First-principles data

hydroxylated hexagonal La2O3(0001) surface with 10.0 OH/nm², band of the O-H stretch of OH bonded to three La (the lower in wavenumber of 2 such; one mode per cell) at the reacting site before the step O-H* + O-HfCl3* → (O)2HfCl2* + HCl (earlier: HfCl4 binds at O-H and loses Cl as HCl), 1.2 nm² supercell; rev-vdW-DF2 (remark: one of several forms of this termination); mean length of the stretching bonds: 0.975 Å
amorphous In-Zn oxide (In:Zn = 2:1), O atom (bonded to 2 In and 2 Zn; 3.56 Å from the defect) at interstitial H (charge -1; as H on metal; nearest metals In at 1.8 Å, In at 2.1 Å, In at 2.4 Å, Zn at 3.0 Å and Zn at 3.1 Å); DFT (r2SCAN) (remark: not checked against measurements; a learned potential made the glass; usually not the lowest form at this charge; without the cell's charged background, about 0.2 eV higher per unit of positive charge; with the core hole its sign may differ); initial-state O 1s binding-energy shift (relative to its element's mean in the defect-free film): 0.07 eV; initial-state O 1s binding-energy shift (relative to the same atom without the defect): -0.23 eV
a-InGaZnO (In:Ga:Zn = 1:3:6), O atom (neighbours Ga at 1.83 Å (which has 4 O), Ga at 1.83 Å (4 O), Zn at 1.95 Å (4 O)), defect-free, melt-quenched sample 5, broadened by 1 eV, energy scale aligned to the experimental peak of ZnO; LAK with a full core hole on r2SCAN geometries (remark: not checked against measurements; a learned potential made the glass); peak cross-section of the O K-edge absorption (1st of 2 peaks): 1.30 Mb; peak cross-section of the O K-edge absorption (2nd of 2 peaks): 0.39 Mb
reaction Ir(CH2CHCHCH2)(Cp)* → Ir(CH2CHCHCH2)* + (Cp)* on Ir(111) precovered with 7.4 O per nm², 1.61 nm² surface supercell; harmonic transition-state theory on rev-vdW-DF2 (remark: this method missed its lab check on clean surfaces' barriers; DFT didn't follow the whole path; may be too fast, as any rise to the separated fragments isn't counted); log10 of the forward rate constant in s⁻¹ (200 °C): 0.1; log10 of the forward rate constant in s⁻¹ (300 °C): 2.5; log10 of the forward rate constant in s⁻¹ (400 °C): 4.2
B1 lead(II) selenide, Ag substituting for Pb, μi = μi(pure element) for every species; r2SCAN+rVV10 with HSE06 band edges (remark: not checked against measurements); formation energy with Fermi level in mid gap: 1.16 eV; most stable charge with Fermi level in mid gap: -1 e
gallium(III) arsenide, defect pair of Te substituting for As and a Ga vacancy, lowest-energy configuration for each charge state; hybrid DFT (HSE06) (remark: the spin is unsure); transition level above the valence band top at a hydrostatic volume change of -1.5% (0/-1): 0.259 eV; transition level above the valence band top at a hydrostatic volume change of +1.5% (0/-1): 0.286 eV; transition level above the valence band top at +2% biaxial strain in the (001) plane in the most favourable orientation (0/-1): 0.186 eV; transition level above the valence band top at -1% strain under uniaxial stress along [110] in the most favourable orientation (0/-1): 0.204 eV; transition level above the valence band top at +1% strain under uniaxial stress along [110] in the most favourable orientation (0/-1): 0.244 eV
tantalum disilicide [P6222, #180], Pd dissolved, chemical-potential range limited by precipitation of the pure elements or by vacancies forming spontaneously, without other compounds as competing phases; DFT (r2SCAN) (remark: this method missed its lab check; this route is in doubt); equilibrium activation energy of diffusion by Ta vacancies, from its most stable site (Ta-rich): 10.78 eV; equilibrium activation energy of diffusion by Ta vacancies, from its most stable site (Si-rich): 7.33 eV
NiSi2 [Fm-3m], Ga migration by the vacancy mechanism, on Si's site, paired with a vacancy of Si; DFT (r2SCAN); Bader charge of Ga (in the lowest state): 0.50 e; magnetic moment of Ga (in the lowest state): 0 μB; relaxation volume (in the lowest state): -8.1 Å³; shortest Ga-Ni distance (in the lowest state): 2.39 Å; shortest Ga-Si distance (in the lowest state): 2.69 Å
copper [Fm-3m, #225], Ti randomly substituted for Cu, defect-to-lattice-site ratio 2.9:100; DFT (PBEsol); density: 9.16 g/cm³; volume change from the perfect crystal with as many sites (uncertain by 0.5 points or more): 1.6 %
aqueous half-reaction [GeCl(OH)3] + 2 H⁺ + 2 e⁻ ⇌ [GeCl(OH)(H2O)] + H2O; ωB97M-V/SMD//B3LYP-D4 with 12 explicit outer waters (remark: the method's mean absolute error on like measurements is 0.19 V); standard reduction potential vs SHE: -0.17 V
Ti-site In in amorphous TiB2, site average; PBEsol on r2SCAN geometries (remark: not checked against measurements; a learned potential made the glass; sites were chosen for an easy hop of the host's atom); barrier to hop into a neighbouring Ti vacancy: 0.95 eV
diamond-cubic Ge [Fd-3m], Sb on Ge's site next to a vacancy of Ge, at the measured lattice, charge 0, spin 1/2, about Cs symmetry, nucleus: Ge with 3 Ge at 2.47 to 2.57 Å, 3.64 Å from the atom with the most spin, mean of 2 alike; r2SCAN on HSE06 geometries (remark: the isotropic part lacks core polarization); isotropic ⁷³Ge hyperfine coupling a: -12.8 MHz; axial ⁷³Ge hyperfine coupling b (A∥ = a + 2b): -0.41 MHz